First-principles data

## Ca2AsH (P4/nmm), (100) surface, 8.7 Å film
GW (G₀W₀@r2SCAN) results
computed smallest direct gap: 2.969 eV

## In2AlP3 (Cmc21)
HSE12 results
computed smallest direct gap: 2.377 eV

## Cu2MgSe4Sn (Pmn2_1, no. 31), (010) surface plane, 14.0 Å slab
HISS+SOC results
remark: doubtful: the k-points may have missed a band edge, or a crossing of bands
computed smallest direct gap: 0.173 eV

## Ga2SeS (R3m)
HSE06@PBE results
computed smallest direct gap: 2.070 eV

## ordered Cs0.4Li0.6Br (C2/m, no. 12), (010) surface plane, 6.5 Å slab
PBEsol+D3(BJ) results
computed smallest direct gap: 3.911 eV

## CsMgTe2Tl (C2/m, no. 12), (010) surface plane, 9.4 Å slab
DFT-HSE06 results
computed smallest direct gap: 2.533 eV

## Al2As5B2Ga (R3m, no. 160)
DFT-r2SCAN results
computed smallest direct gap: 0.507 eV

## CuRbTe3 (C2/c, no. 15), (001) surface plane, 3.8 Å slab
vdW-DF3-opt2 results
computed smallest direct gap: 0.944 eV

## rubidium tetrabromoaurate(III) (RbAuBr4) (P2_1/c, no. 14)
sX-LDA results
computed smallest direct gap: 2.081 eV

## Cs2H6Si (P-3m1, no. 164), (11-20) surface plane, 11.5 Å slab
HISS+SOC results
computed smallest direct gap: 3.213 eV

## LaCN2F, (110) film, about 13 Å thick (on the ordered crystal's own axes), with Cl for the outermost F
HSEsol results
computed smallest direct gap: 4.313 eV

## Sn2OFBr (Cmme), (110) surface, 5.1 Å film
HISS results
computed smallest direct gap: 3.799 eV

## AuBr7Cs2 (I4/mmm, no. 139), (100) surface plane, 4.0 Å slab
DFT-HSE06 results
computed smallest direct gap: 1.710 eV

## Hg3STe2 (Cmc2_1, no. 36), (100) surface plane, 20.0 Å slab
HSE03 results
computed smallest direct gap: 0.638 eV

## Rb2MoO2S2 (C2/c), (001) surface, 4.2 Å film
sX-LDA results
computed smallest direct gap: 3.184 eV

## AlInS2Se (Cmc2_1, no. 36), 2D form, 2 monolayers
rev-vdW-DF2 results
computed smallest direct gap: 1.676 eV

## ordered Hg0.2Zn0.8Te (Imm2, no. 44), (100) surface plane, 4.3 Å slab
HSE03 results
computed smallest direct gap: 2.675 eV

## Cs2CdAsH (P21/m), (100) surface, 14.5 Å film
N12-SX results
computed smallest direct gap: 1.282 eV

## SSeZr (P2/m, no. 10), 2D form, 2 monolayers
r2SCAN+D3(BJ) results
computed smallest direct gap: 0.962 eV

## InLiO6Si2 pyroxene, (001) surface plane, 7.6 Å slab
r2SCAN+D3(BJ) results
computed smallest direct gap: 2.276 eV

## ordered Si0.5Ge0.25Sn0.25 (Ama2, no. 40), (100) surface plane, hydrogen-terminated film, 12.1 Å thick
sX-LDA results
computed smallest direct gap: 0.900 eV

## Sn4GeSe5 (I4), (110) surface, 13.1 Å film
DFT-HSE06 results
computed smallest direct gap: 0.943 eV

## AlPo2Tl (I4/mcm, no. 140)
sX-LDA results
computed smallest direct gap: 0.413 eV

## Hf2S5SeTi (Cm, no. 8)
HSE06+D3 results
computed smallest direct gap: 1.259 eV

## rutile magnesium difluoride, (110) surface plane, 9.8 Å slab
DFT-r2SCAN results
computed smallest direct gap: 6.866 eV
experiment: bulk MgF2 (P42/mnm): band gap = 12.0 eV

## BaBr6Ca2 (P-31m, no. 162), (11-20) surface plane, 14.7 Å slab
WC results
computed smallest direct gap: 4.361 eV

## Cd2HgTe3 (Imm2, no. 44), (100) surface plane, 9.2 Å slab
DFT-HSE06 results
computed smallest direct gap: 1.829 eV

## Cl2PtS2 (C2/m, no. 12), 2D form, 3 monolayers
HISS results
computed smallest direct gap: 1.793 eV

## KLi2Sb, (010) slab, thickness ≈ 14 Å, indices referred to the ordered cell
GW (G₀W₀@PBE) results
computed smallest direct gap: 2.011 eV

## As2Ga3Sb (P31m, no. 157), (10-10) surface plane, 18.5 Å slab
HISS results
computed smallest direct gap: 1.380 eV

## La3ScO6 (Amm2), (010) surface, 14.0 Å film
r2SCAN+D3(BJ) results
remark: doubtful: the cell's symmetry or starting geometry may have kept it from a lower structure
computed smallest direct gap: 3.288 eV

## AuBiCaSe3 (P2_1/m, no. 11), (010) surface plane, 6.0 Å slab
DFT-HSE06 results
computed smallest direct gap: 2.709 eV